Computed values

beta-NaS (P63/mmc) | DFT-LDA (remark: doubtful: it includes the strain energy of another functional's geometry) | energy relative to the P-62m structure 1.06 meV/atom
hexagonal NaO (P63/mmc, #194) | MACE-MPA-0 (machine-learned potential) | energy relative to the P-62m structure 419.3 meV/atom
θ-TaN (P-6m2) | MACE-MPA-0 (machine-learned potential) | energy relative to the P-62m structure -62.33 meV/atom